When PrAlGe in I41md is calculated with PBEsol+SOC, the calculated band gap is 0.00 eV.
When Zn-site In in ordered Zn0.5Cd0.5Te in R3m (1/7 substitution) is calculated with PBE0 (remark: doubtful), the net spin magnetisation per cell is 1 μ_B.